First-principles data

| compound | space group | system | theory | remark | chlorine–boron distance for the 4 closest boron neighbors [angstrom] | Cl–B bond-stretching force constant (4 nearest B neighbours) [eV/Å²] |
|---|---|---|---|---|---|---|
| zinc-blende BP | F-43m | Cl on P's site, charge +2 | DFT-PBEsol | from a small supercell, whose images affect the defect strongly | 2.15 | -1.6 |